## (11-20) Sc2AsS surface [R-3m], 13.1 Å thick
PBEsol results
E_surf: 1.33 J/m^2

## MgLaAu4Zn2 [R-3m], (10-10) surface, 3.9 Å film
PET-MAD-S 1.6 (machine-learned potential) results
E_surf: 1.01 J/m^2

## (010) SnAuSbTe3 surface [P21/m], 6.4 Å thick
PBEsol results
E_surf: 0.31 J/m^2

## YCo2Si2 [I4/mmm], (100) surface, 11.5 Å film
HISS results
remark: doubtful: it includes the strain energy of another functional's geometry
E_surf: 2.67 J/m^2

## (10-11) CoIr surface [P-3m1], 6.6 Å thick
PBEsol results
E_surf: 3.10 J/m^2

## (101) Cu2PSe4 surface [I-42m], 14.5 Å thick
MS-B86bl results
remark: doubtful: it includes the strain energy of another functional's geometry
E_surf: 0.12 J/m^2

## (100) NiPtCo2 surface [I4/mmm], 5.4 Å thick
EAM (force field) results
E_surf: 2.38 J/m^2

## (110) ordered MgIn0.75Ga0.25 surface [P4/mmm], 11.3 Å thick
PET-OMAD-S (machine-learned potential) results
E_surf: 0.60 J/m^2

## (110) GaNiFe2 inverse Heusler alloy surface, 8.0 Å thick
N12 results
remark: doubtful: it includes the strain energy of another functional's geometry
E_surf: 2.25 J/m^2

## Ta8Au [I4/mmm], (001) surface, 6.8 Å film
PBEsol results
E_surf: 3.01 J/m^2

## (100) GaPt2Sc2 surface [Immm], 6.3 Å thick
HSE06 results
remark: doubtful: it includes the strain energy of another functional's geometry
E_surf: 1.67 J/m^2

## (10-10) Ga2Pd4ScMg surface [R-3m], 6.4 Å thick
r²SCAN results
E_surf: 1.39 J/m^2

## (10-10) Ga3IrMg3Ge2 surface [P-62m], 11.8 Å thick
r²SCAN results
E_surf: 0.79 J/m^2

## CaLaNiCu [Amm2], (110) surface, 5.7 Å film
PET-OMat-S (machine-learned potential) results
E_surf: 0.47 J/m^2

## ScTi2Ga4 [I4/mmm], (101) surface, 8.3 Å film
r²SCAN results
E_surf: 1.51 J/m^2

## (0001) Ag2SrS2 surface [P-3m1], 20.7 Å thick
HSE06 results
E_surf: 0.29 J/m^2